DFT results

Task: estimate the r2SCAN result for aluminum solute at the Σ3[1-10](111) symmetrical tilt grain boundary in body-centered cubic molybdenum (0.69 nm² per solute atom) (remark: not checked against measurements).
Answer: surface binding energy of the solute relative to a substitutional site in bulk Mo, negative for binding, at the most stable site on either fracture surface -0.71 eV

Q: What does r2SCAN give for Ta at the coincidence interface of Mo(110) with Ti-terminated TiN(111) (one solute atom per 0.98 nm², matched at 14:13 surface cells, rotated by 0.8°, TiN strained by 0.2% and -2.7%) (remark: not checked against measurements; an idealized interface, with no sites tried inside the TiN)?
A: The fracture-surface segregation energy of a solute in Mo, from a bulk substitutional site to the Mo fracture surface, negative if bound is -0.01 eV.